Crystal  System  Method  Remark  Result
β-Si3N4(0001) with 6.0 NH2 and 6.0 NH per nm²  etch step (*N)SiF3 + HF(g) + MeOH(g) → *NH + CH3OH(g) + SiF4(g) (HF breaking the last Si-N back bond, with MeOH as the proton's relay; once the site has reacted with 2 HF; the site also has a dative bond), 1.50 nm² cell  r2SCAN+rVV10  the reference surface relaxed to a lower form  ZPVE correction to ΔE_coads of the two molecules in the pre-reaction state 0.12 eV; zero-point contribution to ΔE_rxn from separated reactants to separated products 0.09 eV
α-cristobalite SiO2(101) at a single-silanol coverage of 4.9 groups/nm²  etch step (*O)3Si(CH3) + HF(g) + H2O(g) → (*O)3SiF + CH4(g) + H2O(g) (HF replacing CH3, with H2O as the proton's relay), lateral cell size: 1.63 nm²  r2SCAN+rVV10  -  ZPVE correction to ΔE_coads of the two molecules in the pre-reaction state 0.19 eV